TiRhAu2 in P4/nmm, tetragonal by r²SCAN -> CIELAB lightness L* 79, redness (a*) 1, color parameter b* -5, chroma (C*_ab) 5